With r2SCAN, we obtain for ZrCoPb in P-62m a maximum local magnetic moment of 1.41 μB, a saturation magnetisation μ_0M_s of 0.00 T, a spin polarization ratio at the Fermi energy (absolute value) of 0.0 % and a magnetic energy difference ΔE = E_other − E_FM (lowest-energy other order) of -96 meV per magnetic atom.
With r2SCAN, we obtain for Li2Cu3Al in P4/mmm (element: H) a computed E_g after H filling of 0.00 eV.
With r2SCAN+rVV10, we obtain for RbTlSe in F-43m an average volume per atom of 38 Å³/atom.
With r2SCAN+U, we obtain for RbHgFeF6 in F-43m an E_form of -2.4 eV atom⁻¹.
With PBE, we obtain for LuMgNiAl3 in Cmcm an E_form of -0.5 eV atom⁻¹.
Calculations on CsKPdH2 in Pnma with r2SCAN yield a net magnetization of 0.0 μB/atom.
Calculations on Na4Cu2Se3 in I4/mmm with HSE06 yield an average volume per atom of 22 Å³/atom.
With r2SCAN, we obtain for CaPbLu2O5 in P21/m a net magnetization of 0.0 μB/atom.
Calculations on SrPdAs in P63/mmc with r2SCAN yield an average volume per atom of 24 Å³/atom.
Calculations on GdC2 in P42/mnm with PBE yield a net magnetization of 0.0 μB/atom.
Calculations on BaSiB2O6 in Cc with r2SCAN yield a D_calc of 4.26 g cm⁻³ and a cohesive energy of the solid of 6.53 eV atom⁻¹.
Calculations on TlScZrS4 in C2/c with r2SCAN+rVV10 yield an E_form of -1.7 eV atom⁻¹.
With r2SCAN, we obtain for USiSe in I4/mmm (remark: the magnetic order is undecided) a maximum local magnetic moment of 2.03 μB, a saturation magnetisation μ_0M_s of 0.39 T, a spin polarization ratio at the Fermi energy (absolute value) of 67 % and a magnetic energy difference ΔE = E_other − E_FM (lowest-energy other order) of 2 meV per magnetic atom.
Calculations on BaPo in P63/mmc (no spin) with r2SCAN yield an E_form of -1.7 eV atom⁻¹.
Calculations on CsNbCl6 in R-3 with PBE yield an average volume per atom of 34 Å³/atom.
With r2SCAN+U, we obtain for zircon-type USiO4 a net magnetization of 0.0 μB/atom.